Simulation summary

With DFT (r2SCAN), we obtain for wurtzite GaN with Lu on 16.7% of the cation sites ((0001) film at -1% biaxial strain, one quasi-random Ga40Lu8N48 cell) (remark: not checked against measurements) a longitudinal sound velocity v_33^D of 6.79 km/s. With DD-r2SCAN, we obtain for a C-vacancy complex (V_Si–C_Si) in silicon (Si) (total magnetic moment 1 μB for q = +1 and 0 μB for q = 0) (remark: the spin is unsure; may be a broken-symmetry spin state) a configuration coordinate displacement ΔQ for the +1/0 transition of 3.56 amu^½ Å and a max. atomic displacement, +1/0 of 0.35 Å. With DFT-LDA, we obtain for wurtzite Al0.67Sc0.33N with La on 4.17% of the cation sites (stress-free, one quasi-random Al30Sc16La2N48 cell, single domain) (remark: not checked against measurements) an e33 of 2.76 C/m2, an e31 of -0.75 C/m2, an e15 of -0.36 C/m2 and an e31,f of -2.70 C/m2. Calculations on an In atom (bonded to 4 O; to 5 O without the defect; 2.58 Å from the defect) at an O vacancy holding one H (charge +1; as H on metal; the missing O was bonded to 3 In and 1 Ga; nearest metals In at 1.9 Å, In at 2.2 Å, In at 2.6 Å, Ga at 2.7 Å and In at 3.8 Å) in amorphous In-Ga-Zn oxide (In:Ga:Zn = 3:2:1) with LAK on r2SCAN geometries (remark: such values missed their lab check, which had only other elements; a learned potential made the glass) yield a ¹¹⁵In C_Q of 190 MHz. Calculations on the gas-phase ligand exchange SiH3N(CH3)2 + Al(N(CH3)2)3 → SiH2(N(CH3)2)2 + AlH(N(CH3)2)2 with transition-state theory with Eckart tunneling on r2SCAN-D4//ωB97X-D3(BJ) (remark: not checked against measurements; a lower saddle may exist; overstated, as the saddle lies below the reactants) yield a log₁₀[k_∞(100 °C)/(cm³ molec⁻¹ s⁻¹)] of -17.1, a log₁₀[k_∞(200 °C)/(cm³ molec⁻¹ s⁻¹)] of -17.1, a log₁₀[k_∞(300 °C)/(cm³ molec⁻¹ s⁻¹)] of -17.1 and a log₁₀[k_∞(400 °C)/(cm³ molec⁻¹ s⁻¹)] of -17.0. Calculations on the initial uptake of HfCl4 after the inhibitor aniline (100 Pa; a layer with a one-molecule gap in each cell wherever it stays) on clean Co(0001) vs. amorphous SiO2 with 4.1 OH/nm² (P_prec = 10 Pa) with transition-state theory on optB88-vdW//r2SCAN+rVV10 (no better than guessing on published processes) (remark: r2SCAN+rVV10 missed its lab check on sticking probabilities; first steps on ideal surfaces, not a film's selectivity; one patch of a glass that a learned potential made; the slab has a lower form; this approach missed its lab check on selectivity; uptake on Co(0001) may be too high) yield a log10(R_Co(0001)/R_SiO2) for uptake at 150 °C of 0.0, a log10(R_Co(0001)/R_SiO2) for uptake at 250 °C of 0.0 and a log10(R_Co(0001)/R_SiO2) for uptake at 350 °C of 0.1. Calculations on the reaction O-H* + MoO2Cl2 → O-MoO2Cl* + HCl at a full inhibitor layer of HCOOH (bound by HCOOH + OH* → CHO2* + H2O; 4.5 per nm²), less one molecule per cell, on amorphous Al2O3 with 7.2 OH per nm² (1.11 nm² cell) with rev-vdW-DF2//r2SCAN+rVV10 (remark: not checked against measurements; one patch of a glass that a learned potential made; the slab has a lower form) yield a ΔE, separated reactants → adsorbed products of 0.04 eV and a reaction energy from the separated reactants to the separated products of 0.51 eV. Calculations on one Si atom filling a single Ta vacancy 4.0 Å beneath the Al-terminated (110) facet of Al3Ta (silicon relaxes away from the ideal site) with BEEF-vdW on rescaled rev-vdW-DF2 geometries (remark: the same calculation in rev-vdW-DF2 missed its lab check on pure metals) yield a substitution energy of Si for Ta relative to bulk Si and bulk Ta of 2.40 eV.